{"formula": "gas-phase dissociative ionization e⁻ + ZrMeCl3 → ZrCl3⁺ + CH3 + 2 e⁻", "xc": "ωB97M-V//ωB97X-D3(BJ)", "remark": "not checked against measurements", "thermochemical reaction threshold ΔE(0 K) [eV]": 10.89}